ZrHfCu (C2/m) / r2SCAN meta-GGA (remark: doubtful: it includes the strain energy of another functional's geometry) / enthalpy of mixing ΔH$_{mix}$ from the C2/m end members CuZr$_2$ and CuHf$_2$: 6.664 meV/atom